Formula	Space group	Case	Functional	Remark	Result
YCuSi	P4/nmm, #129	-	MS1	-	density of states within about 0.4 eV of the Fermi level 0.347 states/eV per atom
Ca<sub>2</sub>IrRhGa	C2, #5	-	hybrid DFT (HSE06)	-	calculated band gap 0.0 eV
Y<sub>5</sub>CS<sub>5</sub>	P-1, #2	neutral point defect C<sub>i</sub>, 33-site supercell, all Δμ = 0 relative to the elemental phases	DFT (LDA)	doubtful: it includes the strain energy of another functional's geometry	formation energy -0.4 eV
Hf<sub>2</sub>Ti<sub>3</sub>Rh	R-3m, #166	point defect Ru<sub>Rh</sub>, on 1 of 4 sublattice sites	SevenNet-l3i5 (machine-learned potential)	-	substitution energy 0.3 eV
BaMn<sub>2</sub>C<sub>2</sub>(100) surface	I4/mmm, #139	8.9-Å-thick slab	DFT (r2SCAN)	-	density of states within about 0.2 eV of the Fermi level 0.599 states/eV per atom; spin polarisation near the Fermi level 11.39 %; largest spin moment on one atom 2.588 μB
Cr<sub>3</sub>MnGa<sub>2</sub>	P4mm, #99	neutral point defect Ga<sub>Mn</sub>, 24-site supercell, all Δμ = 0 relative to the elemental phases	DFT (PBEsol)	doubtful: the cells may be in different spin or electronic states, so their differences needn't come from the stated change	formation energy 1.7 eV
Ga3PAs2	P3m1	neutral P-on-Ga antisite (site 2 of 6), 36-atom cell, from the pure elements	DFT (r2SCAN)	doubtful	formation energy 3.0 eV
Ga<sub>4</sub>AlAsSb<sub>4</sub>	Cm, #8	neutral point defect Sb<sub>Ga</sub> (site 2 of 4), cell size N<sub>atoms</sub> = 30	hybrid DFT (HSE06)	doubtful: the k-points may have missed a band edge, or a crossing of bands	calculated gap between filled and empty levels 0.402 eV
Cs<sub>10</sub>AgAuO<sub>4</sub>Te<sub>2</sub>	I4/mmm, #139	-	DFT (PBEsol)	doubtful	hole mass (harmonic mean over directions) 1.694 m_e
V<sub>2</sub>Ga	-	(110) slab, about 11 Å thick, with germanium in place of the outermost gallium	DFT (PBEsol)	-	density of states within about 0.2 eV of the Fermi level 1.093 states/eV per atom; spin polarisation near the Fermi level -16.29 %; largest spin moment on one atom 0.600 μB
ZrPo(10-10) surface	P6<sub>3</sub>/mmc, #194	16.3-Å-thick slab	DFT (r2SCAN)	-	surface energy 0.6 J/m2
GaAlPAs(11-20) surface	P3m1, #156	7.8-Å-thick slab	GW (G₀W₀@r2SCAN)	-	calculated smallest direct gap 2.981 eV
AuGaGeSe<sub>4</sub>	C2, #5	-	r2SCAN+D3(BJ)	doubtful	hole mass (harmonic mean over directions) 0.279 m_e
Rb<sub>6</sub>BiAsS<sub>8</sub>	P-43m, #215	-	revTPSS	-	formation energy -0.9 eV/atom
Hf<sub>5</sub>TiSi<sub>6</sub>	C2, #5	-	SevenNet-0 (machine-learned potential)	-	formation energy -0.8 eV/atom
full-Heusler ScPd<sub>2</sub>Pb(110) surface	-	9.3-Å-thick slab	r2SCAN+rVV10	-	density of states within about 0.2 eV of the Fermi level 0.567 states/eV per atom
LiSr<sub>2</sub>RuO<sub>6</sub>(100) surface	I4/m, #87	10.9-Å-thick slab	DFT (PBEsol)	-	net magnetic moment 0.1 μB/atom
Nb<sub>2</sub>Ru<sub>3</sub>Al	P4/mmm, #123	-	WC	doubtful: it includes the strain energy of another functional's geometry	formation energy -0.4 eV/atom
LiVSe2	R3m	(11-20) surface, 16.8 Å film	DFT (LDA)	-	ionization energy 4.7 eV
Mg<sub>12</sub>Zn<sub>2</sub>InGa<sub>3</sub>	P-6, #174	-	DFT (LDA)	-	formation energy -0.1 eV/atom
CaBiS<sub>2</sub>Br(110) surface	C2/m, #12	7.7-Å-thick slab	DFT (PBEsol)	-	electron affinity 3.9 eV
HoH3O3	P63/m	(0001) surface, 3.5 Å film	DFT (PBEsol)	doubtful	calculated band gap 0.4 eV
PH<sub>4</sub>Br	P4/nmm, #129	two-dimensional crystal, 1-layer slab	HSE06+D3	-	calculated band gap 5.4 eV
MgLaPd<sub>2</sub>Zn	I-4m2, #119	-	r2SCAN+SOC	doubtful: it includes the strain energy of another functional's geometry	formation energy -0.7 eV/atom
CrSn<sub>2</sub>	Fddd, #70	-	DFT (PBEsol)	not the ground state	net magnetic moment 0.9 μB/atom
YAgTe<sub>2</sub>	P-42<sub>1</sub>m, #113	-	DFT (r2SCAN)	-	shear modulus (Hill average) 22.09 GPa; Young's modulus (Hill average) 56.99 GPa; elastic constant C11 66.76 GPa; elastic constant C12 33.10 GPa; elastic constant C13 36.34 GPa; elastic constant C33 62.29 GPa
Au<sub>3</sub>Sb<sub>2</sub>(11-20) surface	R-3m, #166	7.9-Å-thick slab	vdW-DF3-opt1	-	work function 4.9 eV
GeBi<sub>2</sub>Te<sub>4</sub>	R-3m, #166	point defect Pd<sub>Ge</sub>, on 1 of 4 sublattice sites	r2SCAN+rVV10	-	lattice constant a 4.312 Å; lattice constant c 41.79 Å; mean distance from the doped site to its 6 nearest neighbours 2.859 Å; change in volume per atom -1.487 %
BaMg<sub>7</sub>Al<sub>5</sub>	Cm, #8	neutral point defect Al<sub>i</sub>, 26-site supercell, all Δμ = 0 relative to the elemental phases	PET-OMAD-S (machine-learned potential)	-	formation energy 1.2 eV
Zr<sub>5</sub>Sb<sub>4</sub>	P6<sub>3</sub>/mcm, #193	-	DFT (PBEsol)	-	density of states within about 0.4 eV of the Fermi level 0.590 states/eV per atom
VPt4Pd2	C2/m	(110) surface, 3.5 Å film	DFT (r2SCAN)	-	work function 4.9 eV
GeSiC	I41md	(110) surface, 4.7 Å film	PET-MAD-S 1.6 (machine-learned potential)	-	surface energy 1.3 J/m2